Calculated properties

1. hydroxylated monoclinic HfO2(-111), with 2.3 terminal OH and 2.3 bridging OH per nm², Cl atom (in Cl3MoO; bonded to Mo, and to Hf of the surface; Cl-Mo 2.56 Å, Cl-surface Hf 2.62 Å) of the adsorbed product of the step O-H* + MoOCl4 → O-MoOCl3* + HCl, coverage 0.76 per nm²: r2SCAN ΔSCF on r2SCAN+rVV10 geometries (remark: not checked against measurements; the product may have lower forms) ΔBE(Cl 2p3/2) vs. Cl bonded to Mo in MoOCl4(g) -2.27 eV, initial-state contribution to the Cl 2p3/2 core-level shift relative to Cl bonded to Mo in gas-phase MoOCl4 -1.41 eV, final-state component ΔE_final of the Cl 2p3/2 shift from Cl bonded to Mo in MoOCl4 gas -0.86 eV
2. gaseous SiH4, name: silane: B2GP-PLYP-D3(BJ)//ωB97X-D3(BJ) ionization energy without geometry relaxation 12.68 eV
3. a-InGaO (In:Ga = 1:5), O atom (bonded to 2 Ga; to 3 Ga without the defect; 2.75 Å from the defect) at an O vacancy (charge 0; the missing O was bonded to 2 In and 2 Ga; nearest metals In at 2.0 Å, In at 2.0 Å, Ga at 2.1 Å, Ga at 2.5 Å and Ga at 3.1 Å): r2SCAN (remark: not checked against measurements; a learned potential made the glass; with the core hole its sign may differ) initial-state O 1s binding energy relative to the average for oxygen in the defect-free film -0.44 eV, change in the atom's initial-state O 1s binding energy on introducing the defect 0.06 eV
4. conversion of star-type C4* to CCC* by loss of C* on the (0001) face of Ru, star-C4: three bare carbon atoms around a fourth: r2SCAN+rVV10//rev-vdW-DF2 (remark: not checked against measurements) ΔE of reaction with adsorbates at infinite separation -0.83 eV
5. hydrolysis of the Si–N bond in the silicon nitride cluster model Si(NH2)3-NHSiH3 by water in aqueous solution, associative mechanism, in pure water, 3 extra water molecules treated explicitly: DLPNO-CCSD(T)/CBS//B3LYP-D4 plus ωB97M-V/SMD solvation (remark: this method missed its lab check) Gibbs free energy of the fourth transition state (Si-N bond cleavage) relative to the separated reactants at 25 °C 29.6 kJ/mol, product-complex free energy at 25 °C, referenced to the free reactants -36.4 kJ/mol
6. parallel bilayer of boron phosphide on MoS2 in AbA Ca stacking, stacking listed bottom to top, anions in uppercase, layers strained to a common in-plane lattice constant: optB86b-vdW (remark: not checked against measurements) ΔV (top vacuum − bottom vacuum) 218.1 mV, rigid-layer breathing mode frequency 53.6 1/cm
7. InGaZnO4 (amorphous, low density, 5.53 g/cm³), In atom (bonded to 6 O; 3.90 Å from the defect) at an O vacancy (charge +2; the missing O was bonded to 2 Ga and 3 Zn; nearest metals Zn at 2.1 Å, Ga at 2.2 Å, Zn at 2.4 Å, Zn at 2.4 Å and Ga at 2.8 Å): HSE06 on r2SCAN geometries (remark: such values missed their lab check, which had only other elements; a learned potential made the glass; includes a lasting rearrangement of the glass) indium-115 quadrupolar coupling C_Q -170 MHz
8. the gas-phase dissociative ionization e⁻ + CuH(acac) → Cu(acac) + H⁺ + 2 e⁻, acac: acetylacetonato: PBE0-D3(BJ)//ωB97X-D3(BJ) (remark: not checked against measurements) 0 K thermochemical limit for the reaction 15.58 eV